Calculated properties

Compound, Space group, Method, Remark, top zone-centre optical mode [cm^-1]
NiPtRhMn, Pmmm, SevenNet-0 (machine-learned potential), without LO-TO splitting, 212
AlPt2Pd4La2, C2/m, PET-OMat-S (machine-learned potential), without LO-TO splitting, 368